Ag2PtPdO4 in P2/m, monoclinic; r²SCAN-L; ΔE_mix vs. P2/m PdAgO2 and P2/m PtAgO2 12.29 meV atom⁻¹